short-circuited RhAl(110)/HfO$_2$(001)/RhAl(110) capacitor with a ferroelectric Pca2_1 film, 8 cation planes thick, CsCl-type RhAl strained to fit the film, abrupt single-domain model, polarization counted from cubic fluorite, polarized from bottom to top, with one O moved from the film's outermost layer into the electrode at the top interface, one per 79 Å², neutral cell
functional: r2SCAN+rVV10
remark: not checked against measurements; an electrode reconstructed
shortest O–Al separation of the relocated O after relaxation: 1.78 Å